[r²SCAN] strontium calcium titanium oxide (SrCaTi2O6) [#65], cell parameters taken from SrCaZr2O6 (remark: doubtful): directionally averaged hole effective mass (harmonic mean) = 1.296 m_0